First-principles data

crystal & space group & case & method & remark & result \\
\hline
TiN(100) with O on N sites, 11.2 per nm², starting from the bare surface & - & recoil ejection of Ti from the surface, kick along the outward normal to the Ti atom, which has 5 Ti-O bonds to the surface and lies 0.88 Å below the highest atom, 0.71 nm² cell at 0 K & r2SCAN+rVV10 on r2SCAN geometries & not checked against measurements; the free atom's calculated spin isn't the real one's & frozen-atom removal energy (to take neutral Ti far away with every atom frozen) 6.34 eV \\
hydroxylated α-cristobalite SiO$_{2}$(101) (single silanols, 4.9 OH/nm²) & - & Zn atom (in CH2Zn; bonded to C, and to O of the surface) of the adsorbed product of the step O-ZnMe* + H → O-Zn(CH2)* + H2 (earlier: ZnMe2 binds at O-H and loses Me as CH4), coverage 0.61 per nm² & PBEsol ΔSCF on r2SCAN+rVV10 geometries & not checked against measurements; the product may have lower forms & core-level Zn 2p3/2 binding-energy shift (relative to Zn bonded to 2 C in gaseous ZnMe2) -0.23 eV \\
zinc-blende CdTe & F-43m & vacancy of Te next to a vacancy of Te, in its lowest form at each charge & DD-r2SCAN & the pair may not be bound; not checked against measurements & transition level above valence band (+4/+2) 0.41 eV; pressure coefficient of the transition level's height above the valence band (+4/+2) -192 meV/GPa; pressure coefficient of the transition level's depth below the conduction band (+4/+2) 275 meV/GPa \\
β-gallium sesquioxide & - & Be$_{Ga}$ defect, charge +1, spin 1, on the Ga site with 4 O at a mean 1.84 Å, about C1 symmetry, nucleus: Ga with 6 O at 1.92 to 2.15 Å, 2.15 Å from the atom with the most spin, mean of 2 alike & PBEsol on HSE06 geometries & a lower, rearranged state exists; the isotropic part lacks core polarization & isotropic ⁶⁹Ga hyperfine coupling a -23.5 MHz; axial ⁶⁹Ga hyperfine coupling b (A∥ = a + 2b) -0.12 MHz \\